When an O atom (bonded to 2 In and 2 Zn; 2.53 Å from the defect) at an O vacancy (charge +2; the missing O was bonded to 1 In and 3 Zn; nearest metals Zn at 1.8 Å, In at 2.5 Å, Zn at 2.5 Å, Zn at 2.6 Å and In at 3.3 Å) in amorphous indium zinc oxide with an atomic In:Zn ratio of 1:2 is calculated with HSE06 on r2SCAN geometries (remark: such values missed their lab check; a learned potential made the glass; includes a lasting rearrangement of the glass), the NQCC C_Q for ¹⁷O is 3.64 MHz. When the reaction O-Zr(C5H5)(NMe2)2* + NH3 → O-Zr(NH2)(NMe2)2* + CpH (co-reactant's ligand exchange; following O-H* + ZrCp(NMe2)3 → O-Zr(C5H5)(NMe2)2* + HNMe2; the grafted Zr is bonded to one O of the surface) on α-cristobalite SiO2(101) with 4.9 single silanols per nm² (1.63 nm² cell) is calculated with HSE06-D3(BJ)//r2SCAN+rVV10, the slab LUMO energy relative to vacuum after the reaction step (any gaseous product removed) is -0.99 eV. We ran DFT-r2SCAN on an O atom (bonded to 2 In and 1 Ga; to 3 In and 1 Ga without the defect; 3.33 Å from the defect) at interstitial H (charge -1; as a hydroxyl; nearest metals In at 2.3 Å, In at 2.4 Å, In at 2.7 Å, In at 2.9 Å and In at 2.9 Å) in amorphous indium gallium oxide with an atomic In:Ga ratio of 3:1 (remark: not checked against measurements; a learned potential made the glass; metals trap two of the electrons, and in HSE06 such forms are almost never as stable as charge +1; without the cell's charged background, about 0.2 eV higher per unit of positive charge; with the core hole its sign may differ) and found that its initial-state O 1s core-level binding energy shift relative to the O average in the defect-free film is 0.17 eV and its ΔE$_B$(O 1s, initial state) with respect to the same site in the defect-free cell is -0.43 eV. When an O atom (neighbours Ga at 1.81 Å (which has 4 O), Ga at 1.86 Å (5 O), In at 2.38 Å (6 O)) in amorphous In-Ga-Zn oxide (In:Ga:Zn = 1:4:1) (defect-free, quenched sample 8, 1 eV broadening, energy scale calibrated to ZnO's measured peak) is calculated with r2SCAN with half a core hole (remark: not checked against measurements; a learned potential made the glass), the O K-edge absorption intensity at the top of peak 1 of 3 (as a cross section) is 1.23 Mb, the O K-edge absorption cross section at the 2nd of 3 peaks is 1.02 Mb and the photoabsorption cross-section σ at the 3rd of 3 O K-edge peaks is 0.66 Mb. We ran HSE06 ΔSCF on r2SCAN+rVV10 geometries on an O atom (in C6H17HfN2O; bonded to H and Hf, and to Zr of the surface) of the adsorbed product of the step O-Hf(NEtMe)3* + H2O → O-Hf(NEtMe)2(OH)* + HNEtMe (earlier: Hf(NEtMe)4 binds at O-H and loses NEtMe as HNEtMe) on OH-terminated m-ZrO$_2$($\bar{1}$11) (4.5 bridging OH nm⁻²) (θ = 0.75 nm⁻²) (remark: not checked against measurements; the product may have lower forms) and found that its O 1s chemical shift referenced to the oxygen atom bonded to 2 H in the free H$_2$O molecule is -3.11 eV. We ran DFT-r2SCAN on Ge on Zn's site in zinc-blende ZnS (F-43m) (charge +2, atom: Zn with 4 S at 2.30 to 2.46 Å, 3.9 Å from the defect) and found that its ground-state partial charge on zinc from Bader analysis is 0.95 e and its change in Zn Bader charge relative to the perfect crystal is 0.00 e. We ran r2SCAN+rVV10 on the etch step (*Ge)2GeI2 + I2(g) → (*Ge)GeI3 + *GeI (I2 breaking the Ge-Ge back bond; once the site has reacted with 1 HI) on Ge(111), with one H on each top Ge atom (1.25 nm² cell) (remark: not checked against measurements; a ligand bridges two atoms, which the equation doesn't show; other bonds change too) and found that its E(product) − E(separated reactants) is 0.44 eV. When boundary diffusion of Sn in hcp Ru along the (11$\bar{2}$2)[1$\bar{1}$00] symmetric tilt boundary is calculated with DFT-PBEsol (remark: the same calculation in r2SCAN missed its lab check), the energy of substitutional Sn above the most favourable Sn configuration there is 0.00 eV and the energy difference between the substitutional Sn–vacancy pair on Ru sites and the most stable state of Sn there is 1.93 eV. When the aqueous equilibrium [Hf(OH)4(H2O)2] + C7H5NO4 ⇌ [Hf(C7H3NO4)(OH)2(H2O)2] + 2 H2O (ligand, in any protonation state: dipicolinate) is calculated with r2SCAN-D4/SMD//B3LYP-D4 with 12 explicit outer waters (remark: not checked against measurements, and ωB97M-V/SMD's mean absolute error on binding constants is 2.5 log units), the common logarithm of the reaction equilibrium constant at 25 °C is 19.9. When H$_2$O* → OH* + H* on Mo(321) already carrying 1.2 × 10¹⁴ C$_6$H$_6$/cm² (lateral cell area: 1.67 nm²) is calculated with harmonic transition-state theory on RPBE//rev-vdW-DF2, the log10 of the forward rate constant in s⁻¹ at 200 °C is 7.8, the log10 of the forward rate constant in s⁻¹ at 300 °C is 8.6, the log10 of the forward rate constant in s⁻¹ at 400 °C is 9.3 and the log₁₀(k_−1/s⁻¹), reverse step, per site with θ = 1 for each reacting adsorbate, T = 300 °C is -4.8. When Hf diffusion in bulk fcc Cu is calculated with DFT-PBEsol (remark: the same calculation in r2SCAN missed its lab check), the migration energy of the Hf–vacancy pair on Cu sites is 0.70 eV. When Co$_\text{Si}$ in 3C-silicon carbide (3C polytype, charge -1, spin 2, about D2d symmetry, nucleus: C with 3 Si at 1.85 Å and 1 Co at 1.99 Å, 1.99 Å from the atom with the most spin, mean of 4 alike) is calculated with r2SCAN on HSE06 geometries, the atomic spin population (Voronoi partitioning) is 0.199 electrons.